Calculated properties

[r2SCAN+rVV10] Sr(N₃)₂ (strontium azide) (space group Fddd): density = 2.80 g/cm³, energy above competing phases = 52 meV/atom, cohesive energy = 4.68 eV/atom [lab value: density 2.73 g/cm³]
[r2SCAN+rVV10] AlGeTe (space group R3̄m): density = 4.47 g/cm³, energy above competing phases = -36 meV/atom, cohesive energy = 3.77 eV/atom
[r2SCAN] Cd₂Sn₃O₈ (space group P4₃32): density = 6.31 g/cm³, energy above competing phases = 53 meV/atom, cohesive energy = 4.31 eV/atom
[r2SCAN] CuAl3As2Se2 (space group P-4m2): density = 4.23 g/cm³, energy above competing phases = 10 meV/atom, cohesive energy = 3.87 eV/atom
[r2SCAN] Pd₁₃Te₂ (space group C2/m): density = 11.54 g/cm³, energy above competing phases = 13 meV/atom, cohesive energy = 4.01 eV/atom, states at Fermi level = 0.72 per eV per atom
[r2SCAN+rVV10] scheelite-type rubidium perrhenate: density = 5.15 g/cm³, energy above competing phases = -171 meV/atom, cohesive energy = 5.43 eV/atom [lab value: density 4.99 g/cm³ (H0_4)]
[r2SCAN+rVV10] KAg3Te2 (space group C2/m): density = 6.32 g/cm³, energy above competing phases = -4 meV/atom, cohesive energy = 3.01 eV/atom
[r2SCAN] Sc5Pt2Pb (space group I4/mcm), no spin: density = 7.92 g/cm³, cohesive energy = 5.19 eV/atom, states at Fermi level = 1.237 per eV per atom
[r2SCAN] Hf₃IrCu₂ (space group P3̄m1): density = 13.98 g/cm³, energy above competing phases = 29 meV/atom, states at Fermi level = 0.72 per eV per atom
[r2SCAN+rVV10] MgCd₂Se₃ (space group Imm2): density = 4.88 g/cm³, energy above competing phases = 9 meV/atom, cohesive energy = 3.06 eV/atom
[r2SCAN+rVV10] La₁₁Cu₄In₉ (space group Cmmm): density = 7.14 g/cm³, energy above competing phases = 8 meV/atom, cohesive energy = 4.15 eV/atom, states at Fermi level = 0.68 per eV per atom
[r2SCAN] BaAg₂SnS₄ (space group I222): density = 4.90 g/cm³, energy above competing phases = -44 meV/atom, cohesive energy = 3.79 eV/atom [lab value: density 4.99 g/cm³ (orthorhombic, single crystal, X-ray density)]